DFT results

S_Cl in a sheet of YCl (5.56% S doping) was studied in DFT (r2SCAN), where its average DOS within approximately ±0.4 eV of the Fermi level equals 1.008 states/eV per atom. Within DFT-PBE, v_Ge (q = 0) (site 1 of 2) in GeSi2N4 (space group Pm) (28-atom supercell, referenced to the pure elements) is found to have a defect formation enthalpy ΔH_f of 8.45 eV. AuCu3-type LaPb3 was studied in rev-vdW-DF2, where its average DOS within approximately ±0.4 eV of the Fermi level equals 0.564 states/eV per atom, its G_H equals 18.41 GPa, its E_Hill equals 48.79 GPa, its elastic constant C11 equals 62.12 GPa, its elastic constant C12 equals 38.75 GPa and its elastic constant C44 equals 24.96 GPa. Within DFT-PBEsol, a (11-20)-oriented surface of VGe2Sb (space group R3m) (5.5 Å thick) is found to have a specific surface energy of 0.71 J/m^2. Mg2SnGeO6 (space group R3) was studied in DFT-PBEsol, where its theoretical bandgap equals 2.90 eV. A film, in (100) orientation, of LaCuAl3 (t ≈ 8 Å, outermost Cu atoms replaced with Co) was studied in DFT-PBEsol, where its work function equals 3.91 eV. A (11-20)-oriented surface of CsCrS2 (space group R-3m) (3.7 Å thick) was studied in PET-OMat-S (machine-learned potential), where its specific surface energy equals 0.08 J/m^2. Within DFT (r2SCAN), Cl_Se in PbSnSeTe (space group R3m) (25% Cl doping) is found to have a cell parameter a of 4.515 angstrom, a unit-cell parameter c of 21.41 angstrom, a ⟨d⟩ from the doped site to its 6 NNs of 3.153 angstrom and a relative change in volume per atom of 1.982 %.